compound	system	functional	Np↑ − Np↓ in the atom's PAW sphere [electrons]
low quartz (silica)	C in an interstitial position, charge -1, spin 1/2, about C1 symmetry, nucleus: O with 2 Si at 1.61 to 1.63 Å, 2.87 Å from the atom with the most spin, the higher in isotropic coupling's size of 2 such	HSE06 hybrid DFT	0.013